rVV10 gives a neutral Sn vacancy (5-fold site) in SnCl2 (C2/m) (27-atom cell, Cl-rich) a formation enthalpy of -1.5 eV.
HSE06 gives a neutral Se vacancy in ScSeS (P-1) (36-atom cell) a computed maximum gap around the Fermi energy of 1.872 eV and a computed HOMO-LUMO gap of 1.872 eV.
PBEsol predicts that the BaTiPt(100) surface (P4/nmm) (11.3 Å thick film) has a surface formation energy of 1.1 J m-2.
LAK predicts that a neutral O vacancy (next to 2 Bi and 1 In) in InBiO4 (P2/c) (24-atom cell, from the pure elements) (remark: doubtful: it includes the strain energy of another functional's geometry) has a formation enthalpy of 2.1 eV.
HSE06 gives the Mg2Sc6O(111) surface (Fm-3m) (10.4 Å thick film) a computed electronic band gap of 0.0 eV.
r2SCAN gives BaNiSb (P213) a length of lattice vector a of 6.908 angstrom, a theoretical density of 6.402 g/cc, an average nearest-neighbor distance ⟨d_NN⟩ of 2.718 angstrom and a minimum nearest-neighbour distance of 2.484 angstrom.
rSCAN predicts that Bi substituting for Se (next to 3 Ga) in a sheet of ordered Ga0.5Al0.5Se (Bi doping level: 25%) has a computed HOMO-LUMO gap of 0.000 eV.
r2SCAN predicts that Ta2Rh3 (Fdd2) has an atomic volume of 15 Å³ per atom.